Computed values

formula; space group; system; theory; remark; lowest zone-centre optic mode frequency (negative when imaginary) [1/cm]
Fe2Pd2Al; R-3m, no. 166; -; PET-OMat-S (machine-learned potential); -; 146.3
HfNi3; Pm-3m, no. 221; -; PBEsol; -; 148.3
CrPb4; Im-3m, no. 229; -; AM05; not the ground state; -33.98
La3CuSnSe7; P6_3, no. 173; under uniaxial strain of -1.5% in the [11-20] direction; r2SCAN; -; 36.47